CsRbPdSe2 (C2/m)
functional: r²SCAN
bulk modulus: 29 GPa

Sr3PtIn3Sn2 (P31m), neutral tin vacancy defect, vs. pure elements, 27 atoms/cell
functional: PET-OMat-S (machine-learned potential)
energy of formation: 0.9 eV

Mn2NiO8 (P-3), ultrathin sheet, 1 ML
functional: r²SCAN
IP: 8.2 eV

PtB (R-3m), chlorine at the boron position, 1 in every 14 substituted
functional: optB88-vdW
remark: doubtful: it includes the strain energy of another functional's geometry
energy of substitution: 3.0 eV

ordered Rb0.5K0.5CdAs (P4mm), neutral native cadmium interstitial, 24-atom host supercell
functional: HSE
theoretical largest E_g near the Fermi energy: 0.234 eV
theoretical occupied-unoccupied gap: 0.234 eV

HfNiGe(010) surface (Pnma), 7.7 Å thick film
functional: r²SCAN
electronic density of states near the Fermi level (within about 0.2 eV): 0.739 states/eV per atom

Pt4In(100) surface (I4/m), 12.5 Å thick film
functional: PET-OMAD-S (machine-learned potential)
surface energy γ: 1.7 J/m^2

Pt2Au19Cu14 (P1), pair in the close arrangement
functional: LDA
electronic density of states near the Fermi level (within about 0.4 eV): 0.297 states/eV per atom

TiCo4Cu (F-43m), Zn substituting for Cu, 1 in 4
functional: r²SCAN
remark: doubtful
electronic density of states near the Fermi level (within about 0.4 eV): 0.888 states/eV per atom
spin polarization P close to the Fermi level: -53.26 %
net magnetic moment of the simulation cell (spin only): 20.85 μ_B
maximum spin magnetic moment on a single atom: 1.612 μ_B

KIrS2, film with its surfaces parallel to the (11-20) planes, around 11 Å in thickness, indices relative to the ordered structure's axes, outermost K exchanged for Ag
functional: GGA-PBEsol
mean nearest-neighbour distance: 2.477 Å
thickness t measured between outermost atomic centres: 8.898 Å
distance from a substituted site to the nearest host atom in the film: 2.900 Å

InSb3STe5 (Cm), sheet, 2 layers
functional: HISS
remark: doubtful
electron affinity: 4.7 eV

LiH2N, neutral lithium vacancy defect in a sheet, vs. pure elements, 48 atoms/cell
functional: GGA-PBEsol
energy of formation: 3.1 eV